First-principles data

## In-Ga-Zn oxide (amorphous, 2:1:2 metal atomic ratio), O atom (neighbours Ga at 1.89 Å (which has 5 O), Zn at 1.90 Å (4 O), Zn at 1.91 Å (5 O); 3.95 Å from the defect) at an O vacancy (charge 0; the missing O was bonded to 1 In and 3 Zn; nearest metals Zn at 1.5 Å, In at 1.9 Å, Zn at 2.3 Å, Zn at 2.5 Å and Zn at 3.7 Å)
r²SCAN with a full core hole results
remark: such values missed their lab check; a learned potential made the glass
E_onset(with defect) − E_onset(without defect) for the same atom's O K-edge absorption: 0.12 eV
O K-edge absorption centroid shift relative to the same atom without the defect: 0.42 eV

## a-In₂O₃, O atom (of those within 4 Å) whose 1s level changes most at an O vacancy (charge 0)
r²SCAN with half a core hole results
remark: such values missed their lab check; a learned potential made the glass; most sites may ionize in a larger cell; some sites aren't minima in HSE06; some sites include a lasting rearrangement of the glass
chemical shift of the O K-edge NEXAFS onset from the same atom's defect-free value, mean across 21 sites: -0.40 eV
O K-edge XANES onset shift vs. the same atom without the defect (min of 21 sites): -0.98 eV
defect-induced shift of the O K-edge XAS onset for the same atom (highest of 21 sites): 0.20 eV
O K-edge onset shift std. dev. (1σ, 21 sites): 0.34 eV
O K-edge XAS onset shift versus the same atom in the defect-free cell, averaged over 8 sites with 3 In neighbours: -0.40 eV
O K-edge XAS onset shift versus the same atom in the defect-free cell, averaged over 13 sites with 4 In neighbours: -0.40 eV

## gallium zinc oxide (amorphous, 5 Ga per 1 Zn), O atom (of a hydroxyl; neighbours Ga at 1.91 Å (which has 5 O), Ga at 1.91 Å (6 O); H at 0.971 Å; 0.97 Å from the defect) at interstitial H (charge +1; as a hydroxyl; nearest metals Ga at 2.3 Å, Ga at 2.4 Å, Ga at 2.7 Å, Ga at 2.9 Å and Ga at 3.1 Å)
r²SCAN with a full core hole results
remark: such values missed their lab check; a learned potential made the glass
E_onset(with defect) − E_onset(without defect) for the same atom's O K-edge absorption: 2.64 eV
O K-edge absorption centroid shift relative to the same atom without the defect: 1.01 eV

## InGaZnO₄ (amorphous, low density, 5.53 g/cm³), O atom (neighbours Ga at 1.90 Å (which has 4 O), Ga at 1.95 Å (4 O), Zn at 2.09 Å (4 O), In at 2.31 Å (4 O); 2.86 Å from the defect) at an O vacancy (charge +2; the missing O was bonded to 1 In and 2 Ga; nearest metals In at 2.1 Å, Ga at 2.6 Å, Ga at 2.6 Å, In at 3.3 Å and Zn at 3.4 Å)
r²SCAN with a full core hole results
remark: such values missed their lab check; a learned potential made the glass
E_onset(with defect) − E_onset(without defect) for the same atom's O K-edge absorption: -0.18 eV
O K-edge absorption centroid shift relative to the same atom without the defect: 0.08 eV

## indium gallium oxide (amorphous, 1 In per 1 Ga), O atom (neighbours In at 2.05 Å (which has 4 O), In at 2.16 Å (5 O), In at 2.31 Å (6 O), In at 2.35 Å (6 O); 2.18 Å from the defect) at an O vacancy (charge +2; the missing O was bonded to 3 In and 1 Ga; nearest metals In at 2.4 Å, In at 2.4 Å, Ga at 2.5 Å, In at 2.6 Å and Ga at 3.1 Å)
LAK with a full core hole on r²SCAN geometries results
remark: such values missed their lab check; a learned potential made the glass; includes a lasting rearrangement of the glass
E_onset(with defect) − E_onset(without defect) for the same atom's O K-edge absorption: 0.15 eV
O K-edge absorption centroid shift relative to the same atom without the defect: -0.50 eV

## indium zinc oxide (amorphous, 5 In per 1 Zn), O atom (neighbours In at 2.06 Å (which has 5 O), Zn at 2.10 Å (4 O), Zn at 2.15 Å (5 O), In at 2.29 Å (5 O); 2.8 Å from the defect) at an O vacancy (charge +2; the missing O was bonded to 2 In and 1 Zn; nearest metals Zn at 2.3 Å, In at 2.5 Å, In at 2.9 Å, Zn at 3.2 Å and In at 3.2 Å)
r²SCAN with a full core hole results
remark: such values missed their lab check; a learned potential made the glass
E_onset(with defect) − E_onset(without defect) for the same atom's O K-edge absorption: -0.10 eV
O K-edge absorption centroid shift relative to the same atom without the defect: 0.01 eV

## amorphous In-Zn oxide (In:Zn = 1:5), O atom (neighbours Zn at 1.97 Å (which has 4 O), Zn at 2.03 Å (5 O), In at 2.21 Å (6 O), In at 2.22 Å (6 O); 3.74 Å from the defect) at an O vacancy (charge +2; the missing O was bonded to 3 In; nearest metals In at 2.1 Å, In at 2.3 Å, In at 2.9 Å, Zn at 2.9 Å and Zn at 3.1 Å)
r²SCAN with half a core hole results
remark: such values missed their lab check; a learned potential made the glass; includes a lasting rearrangement of the glass
E_onset(with defect) − E_onset(without defect) for the same atom's O K-edge absorption: 0.01 eV
O K-edge absorption centroid shift relative to the same atom without the defect: 0.15 eV

## indium zinc oxide (amorphous, 1 In per 3 Zn), O atom (of a hydroxyl; neighbours Zn at 1.97 Å (which has 4 O), Zn at 2.07 Å (4 O), In at 2.27 Å (5 O); H at 0.969 Å; 0.97 Å from the defect) at interstitial H (charge +1; as a hydroxyl; nearest metals Zn at 2.4 Å, Zn at 2.5 Å, Zn at 2.7 Å, In at 2.8 Å and Zn at 3.0 Å)
r²SCAN with half a core hole results
remark: such values missed their lab check; a learned potential made the glass
E_onset(with defect) − E_onset(without defect) for the same atom's O K-edge absorption: 2.39 eV
O K-edge absorption centroid shift relative to the same atom without the defect: 1.56 eV

## gallium zinc oxide (amorphous, 1 Ga per 2 Zn), O atom (neighbours Ga at 1.93 Å (which has 4 O), Ga at 1.97 Å (4 O), Zn at 2.05 Å (4 O), Ga at 2.08 Å (4 O); 2.69 Å from the defect) at an O vacancy (charge +2; the missing O was bonded to 2 Ga and 2 Zn; nearest metals Ga at 2.1 Å, Zn at 2.4 Å, Zn at 2.8 Å, Ga at 3.0 Å and Zn at 3.4 Å)
LAK with a full core hole on r²SCAN geometries results
remark: such values missed their lab check; a learned potential made the glass; includes a lasting rearrangement of the glass
E_onset(with defect) − E_onset(without defect) for the same atom's O K-edge absorption: -0.26 eV
O K-edge absorption centroid shift relative to the same atom without the defect: -0.31 eV

## In-Ga-Zn oxide (amorphous, 5:1:6 metal atomic ratio), O atom (of a hydroxyl; neighbours In at 2.18 Å (which has 5 O), In at 2.26 Å (6 O), In at 2.26 Å (6 O); H at 1.032 Å; 1.03 Å from the defect) at interstitial H (charge +1; as a hydroxyl; nearest metals In at 2.4 Å, Zn at 2.5 Å, In at 2.6 Å, In at 2.7 Å and In at 3.0 Å)
LAK with a full core hole on r²SCAN geometries results
remark: such values missed their lab check; a learned potential made the glass
E_onset(with defect) − E_onset(without defect) for the same atom's O K-edge absorption: 1.39 eV
O K-edge absorption centroid shift relative to the same atom without the defect: 1.20 eV

## In-Ga-Zn oxide (amorphous, 3:1:1 metal atomic ratio), O atom (neighbours Ga at 1.88 Å (which has 3 O), In at 2.07 Å (5 O), In at 2.10 Å (6 O); 2.94 Å from the defect) at an O vacancy (charge 0; the missing O was bonded to 2 In, 1 Ga and 1 Zn; nearest metals Ga at 1.4 Å, In at 2.0 Å, In at 2.2 Å, Zn at 2.6 Å and Ga at 3.2 Å)
r²SCAN with half a core hole results
remark: such values missed their lab check; a learned potential made the glass; it may ionize in a larger cell
E_onset(with defect) − E_onset(without defect) for the same atom's O K-edge absorption: -0.82 eV
O K-edge absorption centroid shift relative to the same atom without the defect: -0.02 eV

## indium gallium oxide (amorphous, 3 In per 1 Ga), O atom (neighbours Ga at 1.91 Å (which has 5 O), In at 2.07 Å (5 O), In at 2.17 Å (5 O); 2.17 Å from the defect) at an O vacancy (charge 0; the missing O was bonded to 3 In and 1 Ga; nearest metals In at 1.8 Å, In at 2.0 Å, Ga at 2.1 Å, In at 2.7 Å and Ga at 3.7 Å)
r²SCAN with a full core hole results
remark: such values missed their lab check; a learned potential made the glass; it may ionize in a larger cell
E_onset(with defect) − E_onset(without defect) for the same atom's O K-edge absorption: -0.30 eV
O K-edge absorption centroid shift relative to the same atom without the defect: -0.46 eV

## amorphous In-Ga oxide (In:Ga = 2:1), O atom (of a hydroxyl; neighbours Ga at 1.91 Å (which has 5 O), Ga at 2.08 Å (5 O), In at 2.52 Å (6 O); H at 0.978 Å; 0.98 Å from the defect) at interstitial H (charge +1; as a hydroxyl; nearest metals Ga at 2.4 Å, In at 2.4 Å, Ga at 2.6 Å, Ga at 2.6 Å and In at 2.8 Å)
r²SCAN with a full core hole results
remark: such values missed their lab check; a learned potential made the glass; includes a lasting rearrangement of the glass
E_onset(with defect) − E_onset(without defect) for the same atom's O K-edge absorption: 1.70 eV
O K-edge absorption centroid shift relative to the same atom without the defect: 0.98 eV

## In-Ga-Zn oxide (amorphous, 2:3:1 metal atomic ratio), O atom (of a hydroxyl; neighbours In at 2.14 Å (which has 5 O), In at 2.37 Å (6 O), In at 2.43 Å (5 O); H at 0.986 Å; 0.99 Å from the defect) at interstitial H (charge +1; as a hydroxyl; nearest metals In at 2.5 Å, In at 2.6 Å, In at 2.8 Å, In at 2.9 Å and Ga at 3.1 Å)
LAK with a full core hole on r²SCAN geometries results
remark: such values missed their lab check; a learned potential made the glass
E_onset(with defect) − E_onset(without defect) for the same atom's O K-edge absorption: 2.21 eV
O K-edge absorption centroid shift relative to the same atom without the defect: 1.08 eV

## gallium zinc oxide (amorphous, 2 Ga per 1 Zn), O atom (of a hydroxyl; neighbours Ga at 1.88 Å (which has 4 O), Zn at 2.02 Å (4 O); H at 0.980 Å; 0.98 Å from the defect) at interstitial H (charge +1; as a hydroxyl; nearest metals Ga at 2.4 Å, Zn at 2.4 Å, Ga at 2.6 Å, Ga at 3.1 Å and Ga at 3.3 Å)
r²SCAN with a full core hole results
remark: such values missed their lab check; a learned potential made the glass
E_onset(with defect) − E_onset(without defect) for the same atom's O K-edge absorption: 2.14 eV
O K-edge absorption centroid shift relative to the same atom without the defect: 0.87 eV

## amorphous In-Ga-Zn oxide (In:Ga:Zn = 3:2:1), O atom (neighbours Ga at 1.81 Å (which has 4 O), Zn at 1.94 Å (3 O), In at 2.09 Å (5 O); 2.86 Å from the defect) at an O vacancy (charge 0; the missing O was bonded to 1 Ga and 3 Zn; nearest metals Zn at 1.6 Å, Ga at 1.7 Å, Zn at 2.3 Å, Zn at 2.5 Å and In at 3.2 Å)
LAK with a full core hole on r²SCAN geometries results
remark: such values missed their lab check; a learned potential made the glass
E_onset(with defect) − E_onset(without defect) for the same atom's O K-edge absorption: 0.26 eV
O K-edge absorption centroid shift relative to the same atom without the defect: -0.07 eV